Computed values

PBE0-D3(BJ)/SMD//B3LYP-D4 run on aqueous cleavage of the Si-As bond of SiH2(OH)-AsH2 (a cluster model of arsenic-doped silicon) by OH⁻ with N(CH3)4⁺, 3 further explicit waters, etchant at 1 mol/L, its parts already together, associative path (remark: this method missed its lab check; in ωB97M-V/SMD it lies below a neighboring minimum, so is no barrier from that side) finished: ΔG‡(TS2) with respect to the separated reactants for Si–As bond scission at 25 °C = -7.9 kJ/mol
RPBE at r²SCAN's lattice run on zinc blende ZnSe (space group F-43m), N on the Se site paired with Cl on the Se site, charge 0, Cs symmetry, local vibrational mode: the 3rd highest of 4, mainly a stretch of Zn-N finished: harmonic mode frequency ω (64-site supercell, Brillouin zone sampled at one point) = 501 cm⁻¹
RPBE//rev-vdW-DF2 run on *CH3C(O)CHCHCHCH → *CH2C(O)CHCHCHCH + *H over Pt(111) (remark: not checked against measurements) finished: Δ_rE for separately adsorbed species = 0.16 eV
DFT (r2SCAN) run on wurtzite zinc oxide, Li interstitial paired with N on the O site, charge 0, Cs symmetry, local vibrational mode: the 3rd highest of 6, mainly a stretch of Zn-N (remark: its lab check passed, but had no case like this; may lie within the host's longitudinal optical band) finished: isotopic shift in harmonic frequency on replacing the defect's ¹⁴N with ¹⁵N = -15.2 cm⁻¹
PBEsol ΔSCF on r²SCAN+rVV10 geometries run on HfO2(001) (monoclinic, hydroxylated, bridging OH at 7.6 nm⁻²), Hf atom (in ClHf; bonded to Cl, and to 4 O of the surface) of the adsorbed product of the step O-H* + (O)2HfCl2* → (O)3HfCl* + HCl (earlier: HfCl4 binds at O-H and loses Cl as HCl, then the grafted group loses Cl as HCl to another O-H), coverage 0.95 per nm² (remark: its lab check passed, but had no case like this; the product may have lower forms; less sure for a transition metal in a compound) finished: Hf 4f7/2 relative binding energy (substrate line set to zero) = -0.29 eV
hybrid DFT (HSE06) run on 4H-silicon carbide, Si-on-C antisite paired with B on the C site, 4H polytype, charge 0, spin 1/2, on the quasi-cubic site of C and the quasi-cubic site of C, about C1 symmetry, nucleus: Si with 3 C at 1.87 to 1.88 Å and 1 Si at 2.20 Å, 4.91 Å from the atom with the most spin finished: spin density integrated over the atom's Voronoi cell = 0.061 electrons, site-projected net spin of s character (PAW sphere) = 0.004 electrons, spin-up minus spin-down p occupation in the atom's PAW sphere = 0.026 electrons, d-orbital spin population in the atom's PAW sphere = 0.006 electrons
DFT (r2SCAN) run on Mg_Hf near the a-HfO2/a-SiO2 interface, 0.2 Å into the amorphous SiO2 from interface 2, at a site bonded to 7 O (remark: one site in one model; includes a wider rearrangement of the stack; involves a charge at which the stack's own anions bond to each other; not converged with the cell's size; the same calculation in HSE06 missed its lab check) finished: effective electron correlation energy, U_eff, of the defect in charge state -1 = -0.60 eV
hybrid DFT (HSE06) run on O vacancy near the HfO2/In-terminated InP(001) interface, 1.2 Å into the amorphous HfO2 from interface 1, the upper cation-terminated (001) face of InP against HfO2, at a site bonded to 2 Hf + 1 In (remark: one site in one model; a metastable level; a nearby site is lower; a lower state of another sort isn't counted; a lower structure may be missing; this method missed its lab check) finished: thermodynamic charge transition level ε(+2/+1) referenced to the InP valence band maximum = 1.16 eV, conduction band minimum of InP minus the (+2/+1) charge transition level = 0.16 eV, (+2/+1) charge transition level above the VBM of amorphous HfO2 = 2.90 eV, (+2/+1) charge transition level below the CBM of amorphous HfO2 = 2.66 eV
rev-vdW-DF2 run on a 5-layer stack of MoS2 in AbA CaC BcB CbC BaB stacking, sites lettered from the bottom, anions in capitals (remark: not checked against measurements; this method probably binds layers somewhat too strongly) finished: interlayer E_bind (per interface) = 22.68 meV/Å²
r²SCAN with semicore states run on amorphous In-Zn-O with In:Zn = 5:1, O atom (bonded to 3 In at 2.03 to 2.12 Å), defect-free, quenched sample 7 (remark: such values missed their lab check; a learned potential made the glass) finished: electric quadrupole coupling constant C_Q of the O-17 nucleus = 4.77 MHz
r²SCAN on r²SCAN+rVV10 geometries run on Mn_Ti–V_O defect complex at the 180° (100) domain wall in tetragonal BaTiO3, with a and b clamped to SrTiO3, charge 0, defect at (0.5, 0.5, 0.5) and (0.5, 0.5, 0) of the non-polar parent's cell, one defect per 65 Å² of wall, wall moving held flat (remark: not checked against measurements) finished: clean-wall barrier for an equal wall area = 0.337 eV
r²SCAN+rVV10 run on polar orthorhombic (Pca21) Hf0.75Zr0.25O2 with Gd on 6.25% of the cation sites and compensating vacancies on 1.56% of the O sites, stress-free, one quasi-random Hf23Zr7Gd2O63 cell, single domain, axis 1 the long one and 3 along the polarization as counted from fluorite (remark: not checked against measurements) finished: d33 piezoelectric coefficient = -2.5 pm/V, d31 piezoelectric coefficient = -1.9 pm/V, d32 piezoelectric coefficient = -2.4 pm/V, d15 piezoelectric coefficient = -2.3 pm/V, d24 piezoelectric coefficient = 7.1 pm/V, effective piezoelectric coefficient d33,f of a clamped film along c = -3.89 pm/V
rev-vdW-DF2 run on amorphous InGaZnO4 with 6.9 OH/nm², band of the Ga-O stretch of O bonded to Ga and Si (mixed with the antisymmetric Si-Cl stretch of Cl bonded to Si; the lower in wavenumber of 2 such; one mode per cell) at the reacting site after the step O-H* + O-Si(SiCl3)Cl2* → (O)2Si(SiCl3)Cl* + HCl (earlier: Si2Cl6 binds at O-H and loses Cl as HCl; SiCl3 = trichlorosilyl), 1.2 nm² cell (remark: such values missed their lab check in r2SCAN+rVV10; one small patch, and a learned potential made the glass; the product may have lower forms) finished: harmonic frequency ω = 530 cm⁻¹
rev-vdW-DF2 with HSE06 band edges run on ordered Ga0.125Al0.875N (space group Cm), Au on the Ga site, an ordered alloy, with the pure elements as reservoirs (remark: not checked against measurements) finished: E_form (E_F at midgap) = 5.99 eV, most stable charge state with the Fermi level at midgap = -1 e
HISS run on tetragonal strontium titanate (space group I4/mcm), Hg on the Ti site, net spin 1 μB at charge +1 and 0 μB at charge 0, in a metastable form at charge +1 (remark: one charge is never the lowest (negative U); depends on the cell's size; may include a distortion of the host itself; this method missed its lab check) finished: charge-state transition level (+/0) referenced to the VBM = 1.43 eV, charge-state transition level (+/0) under the CBM = 2.62 eV
ωB97M-V/C-PCM//B3LYP-D4 run on the aqueous oxidation of the Si-C bond of SiF3-CH2SiH3 (a cluster model of SiC or SiCO) by peracetic acid, 3 further explicit waters, etchant at 1 mol/L, multistep oxidation (remark: this method missed its lab check; probably too high, as this functional overestimates saddles with a long O-O bond) finished: largest free energy barrier at 25 °C measured from the reactants or any preceding minimum = 147.2 kJ/mol, log10 of the per-bond transition state theory rate in s⁻¹ at 25 °C in 1 M etchant = -13.0